Q: What does RPBE//rev-vdW-DF2 give for the reaction Al(MeCp)Cl* → Al(MeCp)* + Cl* on Al-terminated D023-ZrAl3(110) (remark: this method puts whole depositions too far uphill)?
A: The surface reaction energy ΔE, each adsorbate in its own cell is -0.26 eV.

Q: What does rev-vdW-DF2 give for BH3* dissociation into BH2* + H* on the Mo(321) surface at an acac coverage of 1.8 nm⁻² (1.67 nm² cell, acac: acetylacetonate) (remark: not checked against measurements; the layer has a lower arrangement that the search missed)?
A: The surface reaction energy ΔE, each adsorbate in its own cell is -0.71 eV.

Task: estimate the rev-vdW-DF2 result for the reaction Cu(dmap)2* → Cu(CH3N(CH2)CH2CH(CH3)O)(dmap)* + H* on Al/Cu-terminated θ-CuAl2(101) (dmap: 1-dimethylamino-2-propoxide) (remark: this method puts whole depositions too far uphill; a bond is so stretched that an adsorbate may be little more than its pieces; the surface itself rearranges).
Answer: surface reaction energy ΔE, each adsorbate in its own cell 0.24 eV

Task: estimate the optB88-vdW//rev-vdW-DF2 result for bond cleavage in SiHCl3* giving SiHCl2* + Cl* on Si-terminated C54-TiSi2(111) after preadsorption of 5.9 I atoms nm⁻² (lateral cell area: 1.36 nm²) (remark: not checked against measurements; the surface itself rearranges; an adsorbed state may be short-lived; the layer has a lower arrangement that the search missed).
Answer: surface reaction energy ΔE, each adsorbate in its own cell 0.35 eV

Q: What does rev-vdW-DF2 give for SiH2Cl* → SiHCl* + H* on the Sc/Si-terminated ScSi(010) surface (lattice constants c < a < b) (remark: not checked against measurements; a pose with a barely broken bond is lower)?
A: The surface reaction energy ΔE, each adsorbate in its own cell is 0.17 eV.

Task: estimate the HSE06-D3(BJ)//r2SCAN+rVV10 with a ωB97M-V cluster correction result for the reaction O-H* + O-GeMe3* → (O)2GeMe2* + CH4 (later ligand exchange; following O-H* + GeMe4 → O-GeMe3* + CH4; the grafted Ge is bonded to one O of the surface) on amorphous SiO2 with 4.1 OH per nm² (1.45 nm² cell) (remark: not checked against measurements; one patch of a glass that a learned potential made).
Answer: reaction energy to the separated products -0.18 eV, reaction energy with the products still adsorbed -0.30 eV and desorption energy of the gas-phase product 0.12 eV

Task: estimate the rev-vdW-DF2 result for the reaction Rh(CH2CHCH2)3* → Rh(CH2CHCH2)2(CH2CHCH)* + H* on Rh(100) (remark: this method puts whole depositions too far uphill; a bond is so stretched that an adsorbate may be little more than its pieces).
Answer: surface reaction energy ΔE, each adsorbate in its own cell -0.49 eV

Task: estimate the RPBE//rev-vdW-DF2 result for SiH2F2* → SiH2F* + F* on Si-terminated ZrSi2(021) (c < a < b) (remark: not checked against measurements).
Answer: surface reaction energy ΔE, each adsorbate in its own cell -0.68 eV